DFT results

r2SCAN meta-GGA predicts that V6IrPd [Pm-3] has a free-carrier plasma frequency of 3.13 eV, a r.m.s. Fermi speed of 2.11 ×10⁵ m/s and a resistivity–mean free path product (ρλ) of 12.3 ×10⁻¹⁶ Ω m².
r2SCAN meta-GGA predicts that tetragonal ZrTi3Fe2 [P4/mmm, No. 123] has a free-carrier plasma frequency of 3.79 eV, a r.m.s. Fermi speed of 3.09 ×10⁵ m/s, a resistivity–mean free path product (ρλ) of 11.4 ×10⁻¹⁶ Ω m², a lowest Drude plasma frequency of 2.56 eV, a Drude plasma energy (maximum over directions) of 4.27 eV and a resistivity–mean free path product along the best axis of 9.06 ×10⁻¹⁶ Ω m².